## 6-cation-layer rutile (P42/mnm) TiO₂(110) slab in vacuum, unpassivated slab, 2×1 in-plane supercell, 1 Hf in place of Ti per 38 Å², dopants in the outermost cation plane
r2SCAN+rVV10 results
remark: this method missed its lab check
segregation energy from the film's middle (negative if favorable): 0.112 eV per Hf

## aluminum nitride, V(Al)–Zn(Al) center, total spin moment of 3 μB in the +1 charge state and 2 μB in the 0 charge state
HISS results
remark: the same atoms are lower as another defect; the spin is unsure; may be a broken-symmetry spin state; from an extrapolated curve; such barriers missed their lab check, and real ones can be far lower
classical capture barrier from the configuration-coordinate curves (hole capture at charge 0): 0.01 eV

## perovskite BaTiO3 with 6 La for Ba and 6 Al for Ti in 8 formula units, one quasi-random cell, stress-free, space group Ama2, pseudocubic axes a ≤ b ≤ c, single domain at 0 K and fixed strain
LDA results
remark: not checked against measurements
permittivity between fields of ±1 MV/cm (along a): 37.6
polarization induced by 1 MV/cm (along a): 3.24 μC/cm²
energy density stored at 1 MV/cm (along a): 1.62 J/cm³

## GaSb (space group F-43m), Cu on Ga's site at the Sb core of the 90° Shockley partial, Burgers vector 1/6⟨112⟩, line along ⟨110⟩, glide plane (111), core structure: glide set, with the double-period reconstruction, one defect per 17.3 Å of line
HSE06 on r2SCAN geometries results
remark: the same calculation in r2SCAN missed its lab check in Si; includes the potential of a charged line, which depends on the cell; an electronic state is unsure
binding energy to the dislocation (positive if they attract, charge -2): 0.91 eV

## clean (101) facet of anatase TiO₂, reaction ZnEt* → Zn* + Et* (further dissociation; following ZnEt2 → ZnEt* + Et*; the grafted Zn is bonded to two O of the surface), cell cross-section 1.16 nm² parallel to the surface
r2SCAN+rVV10 results
length of the new C-Ti bond in the product: 2.12 Å

## VC (space group Fm-3m), interstitial O, most stable site, O takes a site of C and pushes that atom out, O next to 6 V and 1 C, host C displaced off the lattice sites
r²SCAN results
remark: run without spin, though r2SCAN would give the crystal moments
Bader charge of O: -1.30 e
Bader volume of O: 9.8 Å³

## low quartz (silica), Oᵢ–S(O) center, charge -1, spin 1/2, about C1 symmetry, nucleus: S with 1 Si at 2.09 Å and 1 O at 2.40 Å, part of the defect and with the most spin
HSE06 results
remark: this charge is never the stable one; the isotropic part lacks core polarization
isotropic ³³S hyperfine coupling a: 8.08 MHz
axial ³³S hyperfine coupling b (A∥ = a + 2b): 76.5 MHz

## an O vacancy with added NH near the interface of amorphous Al2O3 on amorphous InGaZnO4, 6.4 Å into the amorphous InGaZnO4 from interface 1
r²SCAN results
remark: one site in one model; a metastable level in HSE06; the glass itself may hold the carrier; the passivant doesn't stay bonded at the defect; includes a wider rearrangement of the stack; an unsure charge correction; its depth differs with its charge; the same calculation in HSE06 missed its lab check
transition level above valence band of amorphous InGaZnO4 (+5/+4): 0.23 eV
transition level above valence band of amorphous InGaZnO4 (+3/+2): 1.43 eV